Computed values

Within PET-OMat-S (machine-learned potential), Bi3Sc9CN2 (space group P-3m1, trigonal) is found to have a volume per atom of 19 Å³/atom.
BaPtSn3 (space group I4mm) was studied in DFT-r2SCAN, where its near-Fermi-level density of states (DOS, window half-width ≈ 0.4 eV) equals 0.327 states/eV per atom.
Sn substituting for As in In3AlP2As2 (space group Cmm2) (1 in 8) was studied in DFT-r2SCAN, where its ΔE_sub equals 2.1 eV.
Neutral Mg on the Sr site (MgSr) in ZnMg4Sr (space group Pmma, orthorhombic) (supercell of 48 atoms) was studied in DFT-HSE06, where its near-Fermi-level density of states (DOS, window half-width ≈ 0.4 eV) equals 0.405 states/eV per atom.
Bi substituting for S (BiS) (next to 2 Mo and 1 Nb) in Mo3NbS3Se5 (space group Cm, monoclinic) (1/6 substitution) was studied in rVV10 (remark: doubtful: it relaxed to a cell whose proportions differ from the given one's by over 8%), where its ΔE_sub equals 2.3 eV.
HgBa2S3 (space group Pnma, orthorhombic) was studied in DFT-HSE06, where its a-axis lattice constant equals 8.981 Å, its lattice parameter b equals 4.358 Å and its unit-cell parameter c equals 17.38 Å.
Within DFT-PBEsol, Zn2SiO4 (space group I-42m) is found to have an average electron effective mass of 0.35 mₑ.
Within DFT-r2SCAN, C40 TiSi2(11-20) (space group P6_222, hexagonal) (6.2 Å thick) is found to have an E_surf of 1.9 J/m².
Within HISS+SOC, InPdPtSc(1 1 0) (space group F-43m, cubic) (6.9 Å thick) is found to have a near-Fermi-level density of states (DOS, window half-width ≈ 0.2 eV) of 0.372 states/eV per atom.
Within r2SCAN+SOC, Pb substituting for Ru in CsCl-type RuSi (space group Pm-3m) (25% Pb) is found to have a near-Fermi-level density of states (DOS, window half-width ≈ 0.4 eV) of 0.385 states/eV per atom.
Cr2La2C3 (space group C2/m, monoclinic) was studied in mBEEF, where its near-Fermi-level density of states (DOS, window half-width ≈ 0.4 eV) equals 0.654 states/eV per atom.
Within DFT-r2SCAN, Hg4CdS2Se3(0 1 0) (space group Imm2, orthorhombic) (8.5 Å thick) is found to have an E_surf of 0.2 J/m².